Calculations on Cs2ThU3O12 (R-3m) with DFT (r2SCAN) yield a magnetization M of 0.0 μB/atom.
With r2SCAN+U, we obtain for Al3CrO6 (R32) a magnetization M of 0.0 μB/atom.